- SiCl3CH3 on the Mo/Si-terminated (110) surface of tetragonal MoSi2: rev-vdW-DF2 shortest bond from adsorbate Si to surface Si 2.42 Å, shortest bond from adsorbate Cl to surface Mo 2.56 Å, C-H bond length within the adsorbate 1.10 Å, C-Si bond length within the adsorbate 1.88 Å, longest Si-Cl bond length within the adsorbate 2.38 Å
- SiH3 on Si-terminated NiSi2(111) with a preadsorbed CO density of 7.8 × 10¹⁴ cm⁻², 1.15 nm² of surface per periodic cell: rev-vdW-DF2 (remark: the layer has a lower arrangement that the search missed; the layer is metastable) shortest bond from adsorbate Si to surface Si 2.36 Å, longest Si-H bond length within the adsorbate 1.50 Å
- SiHCl2 adsorbed at 13.4 Si nm⁻² precoverage on the Ni-terminated δ-Ni2Si(100) surface (axes b<a<c), 1.05 nm² of surface per periodic cell: rev-vdW-DF2 (remark: the surface itself rearranges) shortest bond from adsorbate Si to surface Si 2.35 Å, longest Cl-Si bond length within the adsorbate 2.08 Å, Si-H bond length within the adsorbate 1.49 Å
- SiH2CH3 on Si-terminated TaSi2(10-12) with a preadsorbed CH3O density of 7.9 × 10¹⁴ cm⁻², 1.53 nm² of surface per periodic cell: rev-vdW-DF2 (remark: the surface itself rearranges; the layer rearranges into a higher form than its reference, and a lower one may exist; an adsorbed state may be short-lived; the layer has a lower arrangement that the search missed; the search may have missed a lower arrangement of the layer; may include a further rebuilding of the surface) shortest bond from adsorbate Si to surface Si 2.32 Å, shortest bond from adsorbate Si to surface Ta 2.80 Å, shortest bond from adsorbate H to surface Ta 1.94 Å, longest C-H bond length within the adsorbate 1.10 Å, C-Si bond length within the adsorbate 1.89 Å, longest Si-H bond length within the adsorbate 1.63 Å